{"compound": "N dangling bond (backed by two Si) near the interface of Si₃N₄ on the polar faces of Al₀.₂₅Ga₀.₇₅N", "system": "2.7 Å into the amorphous Si3N4 from interface 1, the metal face, (0001), of Al0.25Ga0.75N against Si3N4, total charge 0, reaction: N-H → bare N + H on a nearby anion", "method": "hybrid DFT (HSE06)", "remark": "one path at one site in one model; not checked against measurements", "forward barrier height [eV]": 1.02, "reverse barrier [eV]": 0.24, "energy of reaction (final minus initial state) [eV]": 0.78}
{"compound": "wurtzite BeO", "system": "S replacing O, neutral, 1e20 defects/cm³, 300 K, relaxation-time approximation", "method": "HSE06 (partly with r2SCAN force constants) + T-matrix and Boltzmann transport", "remark": "the same calculation in r2SCAN missed its lab check", "50% accumulation frequency of the lattice thermal conductivity [THz]": 8.6, "phonon mean free path Λ corresponding to a normalized cumulative thermal conductivity of 50% [nm]": 63}
{"compound": "L12 Zr₃Al", "system": "r2SCAN structure", "method": "r2SCAN with spin–orbit coupling + Boltzmann transport with a constant relaxation time", "remark": "the same calculation in r2SCAN missed its lab check on Hall coefficients for a constant mean free path; the mean Hall coefficient's sign depends on the scattering that is assumed", "normal Hall coefficient at 295 K (low field, negative for n-type conduction) [×10⁻¹⁰ m³/C]": 2.07}
{"compound": "gaseous SiBr2I2", "system": "name: dibromodiiodosilane", "method": "r2SCAN-D4//ωB97X-D3(BJ)", "remark": "not checked against measurements", "IE_ad (rearranged cation structure) [eV]": 9.14, "vertical electron affinity EA_v [eV]": 0.68, "electron affinity E(optimized neutral) − E(optimized anion) [eV]": 1.81, "vertical photodetachment energy of the anion [eV]": 2.80}
{"compound": "bare W(110)", "system": "tetrakis(tert-butoxo)hafnium adsorbed on a full inhibitor layer of bis(dimethylamino)dimethylsilane (bound by SiMe2(NMe2)2 → SiC4H12N* + C2H6N*; 1.3 per nm²), less one molecule per cell,, 1.48 nm² cell, gas at 10 Pa", "method": "transition-state theory on r2SCAN+rVV10", "remark": "not checked against measurements; crowded by its periodic images; with estimated vibrations", "log10 of the equilibrium site occupancy (fraction of sites) by the intact molecule at 250 °C, neglecting reactions": -7.4}
{"compound": "O-terminated TiN(111) with 1 ML O on the sites of the next N layer and H on 1/3 of the O atoms", "system": "bis(ethylcyclopentadienyl)ruthenium adsorbed, 0.93 nm² cell", "method": "r2SCAN+rVV10", "remark": "crowded by its periodic images", "Δμ per cell on adsorption (positive for positive end outward) [e Å]": 0.05, "Φ(with adsorbate) − Φ(without adsorbate) [eV]": -0.11, "ΔE_ZPE of adsorption [eV]": 0.03, "molar entropy of adsorption (harmonic) at 250 °C and 1 bar [J/(mol K)]": -187}
{"compound": "aqueous cleavage of the Si-H bond of Si(SiH3)(NH2)(OH)-H (a cluster model of silicon with nitrogen) by OH⁻", "system": "3 further explicit waters, etchant at 1 mol/L, associative path", "method": "DLPNO-CCSD(T)/CBS//B3LYP-D4 plus ωB97M-V/SMD solvation", "remark": "this method missed its lab check", "Gibbs energy change ΔG for forming the prereaction complex from the separated reactants at 25 °C [kJ/mol]": -7.2, "Gibbs free energy difference ΔG at 25 °C of transition state 1 (Si-O formation accompanied by H transfer) with respect to the sum of the isolated reactants [kJ/mol]": 44.1, "relative Gibbs energy of the intermediate adduct (25 °C, separated reactants taken as zero) [kJ/mol]": 17.4, "free-energy change at 25 °C on going from the separated reactants to the second transition state (in which Si–H breaks and 2 H transfers occur) [kJ/mol]": 46.7, "ΔGPC relative to isolated reactants (T = 25 °C) [kJ/mol]": -90.3}
{"compound": "aluminum nitride (AlN)", "space_group": "#186", "system": "Al vacancy at the a-type threading edge dislocation, Burgers vector 1/3⟨11-20⟩, line along [0001], glide plane (1-100), core structure: 4 ring, one defect per 10.0 Å of line", "method": "DFT (r2SCAN)", "remark": "not checked against measurements", "ε(-1/-2) − E_VBM in the bulk [eV]": 1.90, "ε(-2/-3) − E_VBM in the bulk [eV]": 2.48}
{"compound": "[Pt(C₃H₄N₂)(OH)(H₂O)₂]⁺ cation in water", "system": "square planar, singlet, ligand bound by 1 ring N, protonated at ring N; ligand, in any protonation state: imidazole", "method": "B3LYP-D4/C-PCM with 12 explicit outer waters", "mean length of the bonds between Pt and the ligand's endocyclic N [Å]": 1.992, "average Pt–OH bond length [Å]": 2.006, "average platinum–water bond length [Å]": 2.088, "number of solute–outer water hydrogen bonds with the solute as donor": 6, "total number of HBs accepted from the outer solvating waters": 3}
{"compound": "YMgGa", "space_group": "P-62m", "system": "r2SCAN structure", "method": "hybrid DFT (HSE06)", "ballistic conductance per unit area across the (0001) plane [×10¹⁵ S/m²]": 0.101, "ballistic conductance per unit area across the (101̄0) plane [×10¹⁵ S/m²]": 0.0485, "ballistic conductance per unit area across the (112̄0) plane [×10¹⁵ S/m²]": 0.0474, "ballistic conductance per unit area across the (101̄1) plane [×10¹⁵ S/m²]": 0.0888}
{"compound": "O vacancy near the interface of SiO₂ on polar 4H-SiC surfaces", "system": "0.9 Å into the amorphous SiO2 from interface 1, the Si face, (0001), of 4H-SiC against SiO2, total charge 0, reaction: Si-Si + H2O → Si-OH + H-Si", "method": "RPBE", "remark": "one path at one site in one model; the bonds that change differ from those named; an end point may not be fully relaxed; more than one step, with one saddle converged; not checked against measurements", "transition-state energy, ETS, with the bare neutral site and H₂O in the gas phase as the energy zero [eV]": 2.69}
{"compound": "α-Al₂O₃", "system": "complex of N replacing O and the Cu interstitial, in its lowest form at each charge", "method": "DD-r2SCAN", "remark": "the supercell may bias an open shell's anisotropy; not checked against measurements", "minimum principal component of the elastic dipole tensor, charge state +1, Fermi level at the valence band maximum (positive for expansion) [eV]": 9.9, "intermediate principal component of the defect elastic dipole in charge state +1, Fermi energy at the valence-band maximum, positive for a defect that expands the host [eV]": 14.2, "largest elastic dipole eigenvalue at charge +1, Fermi energy at the valence-band maximum (positive if the lattice expands) [eV]": 35.0}
{"compound": "palladium–bismuth neutral-atom pair in isolation", "system": "lowest electronic state found, relative to the separate atoms", "method": "scalar-relativistic r2SCAN", "remark": "not checked against measurements", "potential energy of interaction with the atoms 0.9 Å apart [eV]": 512.3, "potential energy of interaction with the atoms 1 Å apart [eV]": 325.3, "potential energy of interaction with the atoms 1.1 Å apart [eV]": 211.1}
{"compound": "Ru (hcp) sigma-7 (213̄0)[0001] symmetric tilt boundary containing Zn", "system": "one solute atom per 0.61 nm²", "method": "DFT (r2SCAN)", "remark": "only its sign was checked against measurements; the host has moments that may be an artifact", "Rice-Wang strengthening energy per solute atom (positive = strengthening, negative = embrittling), solute in its most stable site on either fracture surface [eV]": -0.88, "Δ(2γ_int), solute at its most stable site on either fracture surface [J/m²]": -0.23}
{"compound": "BuPO3H2 adsorbed on amorphous HfO2 with 6.7 OH per nm²", "system": "coverage 0.42 per nm², reacted: split into C4H10PO3 (on Hf) and H (on O), 1 O-H bond opened", "method": "r2SCAN+rVV10", "remark": "not checked against measurements; one small patch, and a learned potential made the glass; other products may be lower", "reactive adsorption energy from the gas (negative if exothermic) [eV]": -2.66}
{"compound": "clean Rh(111)", "system": "reaction aniline → C6H6N* + H* (by C-H scission), 0.99 nm² cell", "method": "RPBE//r2SCAN+rVV10", "remark": "not checked against measurements; its electronic state is in doubt; r2SCAN+rVV10's magnetism here may be an artefact", "reaction energy with the products still adsorbed, referenced to the separated reactants [eV]": 0.14}